Calculations on an isolated neutral Be–Ar atom pair (lowest potential curve found, separated-atom asymptote set to zero) with scalar-relativistic Hartree-Fock (remark: not checked against measurements) yield an interatomic potential at 0.07 Å of 9337.7 eV, an interatomic potential at 0.1 Å of 5553.7 eV, an interatomic potential at 0.125 Å of 3920.9 eV, an interatomic potential at 0.15 Å of 2916.5 eV, an interatomic potential at 0.2 Å of 1790.9 eV and an interatomic potential at 0.25 Å of 1185.7 eV. Calculations on an isolated pair of neutral Cl and Kr atoms (lowest electronic state found, relative to the separate atoms) with scalar-relativistic ωB97M-V (remark: not checked against measurements) yield an interatomic potential at 1.1 Å of 83.81 eV, an interatomic potential at 1.2 Å of 55.85 eV, an interatomic potential at 1.3 Å of 37.69 eV, an interatomic potential at 1.4 Å of 26.04 eV, an interatomic potential at 1.5 Å of 18.72 eV and an interatomic potential at 1.6 Å of 13.14 eV. Calculations on an isolated neutral Cr–La atom pair (lowest potential curve found, separated-atom asymptote set to zero) with scalar-relativistic Hartree-Fock (remark: not checked against measurements) yield an interatomic potential at 0.7 Å of 648.6 eV, an interatomic potential at 0.8 Å of 403.9 eV, an interatomic potential at 0.9 Å of 251.5 eV, an interatomic potential at 1 Å of 157.4 eV, an interatomic potential at 1.1 Å of 101.7 eV and an interatomic potential at 1.2 Å of 67.83 eV. Calculations on an isolated pair of neutral Mg and Bi atoms (lowest electronic state found, relative to the separate atoms) with scalar-relativistic MP2 (remark: not checked against measurements) yield an interatomic potential at 0.3 Å of 6065.9 eV, an interatomic potential at 0.35 Å of 4107.1 eV, an interatomic potential at 0.4 Å of 2881.7 eV, an interatomic potential at 0.45 Å of 2066.5 eV, an interatomic potential at 0.5 Å of 1508.7 eV and an interatomic potential at 0.6 Å of 851.8 eV. Calculations on an isolated neutral B–La atom pair (lowest potential curve found, separated-atom asymptote set to zero) with scalar-relativistic LDA (remark: not checked against measurements) yield an interatomic potential at 1.6 Å of -0.537 eV, an interatomic potential at 1.8 Å of -2.836 eV and an interatomic potential at 2 Å of -3.505 eV. With scalar-relativistic PBE0, we obtain for an isolated neutral Mg–Hg atom pair (lowest potential curve found, separated-atom asymptote set to zero) (remark: not checked against measurements) an interatomic potential at 1.2 Å of 53.98 eV, an interatomic potential at 1.3 Å of 36.27 eV, an interatomic potential at 1.4 Å of 24.85 eV, an interatomic potential at 1.5 Å of 17.22 eV, an interatomic potential at 1.6 Å of 12.05 eV and an interatomic potential at 1.8 Å of 6.006 eV. Calculations on an isolated neutral Mg–Tc atom pair (lowest potential curve found, separated-atom asymptote set to zero) with scalar-relativistic r2SCAN (remark: not checked against measurements) yield an interatomic potential at 0.5 Å of 1016.2 eV, an interatomic potential at 0.6 Å of 564.8 eV, an interatomic potential at 0.7 Å of 340.6 eV and an interatomic potential at 0.8 Å of 217.8 eV. Calculations on an isolated pair of neutral Ga and Zr atoms (lowest electronic state found, relative to the separate atoms) with scalar-relativistic r2SCAN (remark: not checked against measurements; r2SCAN's free Zr atom has a configuration that isn't the lowest in CCSD(T)) yield an interatomic potential at 1 Å of 139.9 eV, an interatomic potential at 1.1 Å of 91.22 eV, an interatomic potential at 1.2 Å of 59.70 eV, an interatomic potential at 1.3 Å of 39.15 eV, an interatomic potential at 1.4 Å of 25.72 eV and an interatomic potential at 1.5 Å of 16.89 eV. With scalar-relativistic ωB97M-V, we obtain for an isolated pair of neutral Ar and Os atoms (lowest electronic state found, relative to the separate atoms) (remark: not checked against measurements) an interatomic potential at 0.3 Å of 7907.5 eV, an interatomic potential at 0.35 Å of 5294.4 eV, an interatomic potential at 0.4 Å of 3656.1 eV, an interatomic potential at 0.45 Å of 2573.0 eV, an interatomic potential at 0.5 Å of 1851.5 eV and an interatomic potential at 0.6 Å of 1026.7 eV. With scalar-relativistic LDA, we obtain for an isolated neutral Cl–Zn atom pair (lowest potential curve found, separated-atom asymptote set to zero) (remark: not checked against measurements) an interatomic potential at 1.1 Å of 43.54 eV, an interatomic potential at 1.2 Å of 27.23 eV, an interatomic potential at 1.3 Å of 16.31 eV, an interatomic potential at 1.4 Å of 9.067 eV, an interatomic potential at 1.5 Å of 4.343 eV and an interatomic potential at 1.6 Å of 1.326 eV. With scalar-relativistic ωB97M-V, we obtain for an isolated pair of neutral Cr and Sn atoms (lowest electronic state found, relative to the separate atoms) (remark: not checked against measurements) an interatomic potential at 0.7 Å of 605.2 eV, an interatomic potential at 0.8 Å of 370.6 eV, an interatomic potential at 0.9 Å of 240.0 eV, an interatomic potential at 1 Å of 160.0 eV, an interatomic potential at 1.1 Å of 106.7 eV and an interatomic potential at 1.2 Å of 71.12 eV. With scalar-relativistic LDA, we obtain for an isolated neutral Br–Sr atom pair (lowest potential curve found, separated-atom asymptote set to zero) (remark: not checked against measurements) an interatomic potential at 2.2 Å of -2.576 eV and an interatomic potential at 2.4 Å of -3.823 eV.